Simulation summary

With r2SCAN+rVV10, we obtain for an isolated slab with 2 metal-atom layers built from bulk P42/nmc ZrO2 in the (110) orientation ((a, b, c) = (3.6, 3.6, 5.2) Å for indexing, 2:1 F-for-O exchange on both faces, 2 O replaced per face per 26 Å² cell) (remark: not checked against measurements; the film left that phase as it relaxed, and what it became depends on the search) a mean bond length in cation layer 1 (counted from the surface, mean of both faces) of 2.096 Å.

Calculations on a free-standing (111) film of 5 cation layers cut from polar orthorhombic (Pca21) Hf0.5Zr0.5O2 (polar axis c, Hf and Zr in alternate planes, 1×2 cell, with 1 × (OH⁻ added on the positive face and H⁺ added on the negative face) per 91 Å² cell) with r2SCAN+rVV10 (remark: not checked against measurements) yield a mean bond length in cation layer 1 (counted from the polarization's positive face) of 2.129 Å, a mean bond length in cation layer 2 (counted from the polarization's positive face) of 2.135 Å, a mean bond length in cation layer 3 (counted from the polarization's positive face) of 2.137 Å, a mean bond length in cation layer 4 (counted from the polarization's positive face) of 2.137 Å and a mean bond length in cation layer 5 (counted from the polarization's positive face) of 2.118 Å.

Calculations on an unsupported 4-cation-layer (101) slab cleaved from ferroelectric o-HfO2 (Pca21) (polar c axis, 36 Å² surface cell with 3 H2O adsorbed per face and 1 H⁺ moved from the P+ face to the P− face) with r2SCAN+rVV10 (remark: not checked against measurements) yield a mean bond length in cation layer 1 (counted from the polarization's positive face) of 2.090 Å, a mean bond length in cation layer 2 (counted from the polarization's positive face) of 2.153 Å, a mean bond length in cation layer 3 (counted from the polarization's positive face) of 2.134 Å and a mean bond length in cation layer 4 (counted from the polarization's positive face) of 2.131 Å.